Simulation summary

MnFeTe2 in P-3m1 was studied in DFT-PBE (remark: doubtful), where its near-Fermi-level density of states (DOS, window half-width ≈ 0.2 eV) equals 0.470 states/eV per atom and its electron spin polarization in an energy window around E_F equals 39.48 %.

the BaHfO2 (11-20) surface in R3m (3.7-Å-thick slab) was studied in DFT-PBEsol, where its near-Fermi-level density of states (DOS, window half-width ≈ 0.2 eV) equals 0.532 states/eV per atom.

Within DFT-PBEsol, the lacunar spinel GaNb4Se8 (001) surface (10.4-Å-thick slab) is found to have a near-Fermi-level density of states (DOS, window half-width ≈ 0.2 eV) of 0.402 states/eV per atom.

The (100) surface of FeCoNi in Imm2 (6.0 Å film) was studied in DFT (LDA) (remark: doubtful), where its near-Fermi-level density of states (DOS, window half-width ≈ 0.2 eV) equals 1.173 states/eV per atom and its electron spin polarization in an energy window around E_F equals -59.45 %.

the Mg2Sc (10-10) surface in P6_3/mmc (8.3-Å-thick slab) was studied in DFT-r2SCAN, where its near-Fermi-level density of states (DOS, window half-width ≈ 0.2 eV) equals 1.199 states/eV per atom.

CaAg in Cmcm was studied in DFT-r2SCAN, where its near-Fermi-level density of states (DOS, window half-width ≈ 0.2 eV) equals 0.557 states/eV per atom and its ⟨v_F⟩ equals 5.652 10⁵ m/s.

the FeNiAs4 (11-20) surface in R-3m (8.2-Å-thick slab) was studied in rSCAN (remark: doubtful), where its near-Fermi-level density of states (DOS, window half-width ≈ 0.2 eV) equals 0.529 states/eV per atom.

Within DFT-PBE, the (110) surface of Fe2CoPd in P4/mmm (5.7 Å film) is found to have a near-Fermi-level density of states (DOS, window half-width ≈ 0.2 eV) of 0.688 states/eV per atom and a highest spin magnetic moment among all atomic sites of 2.981 μ_B.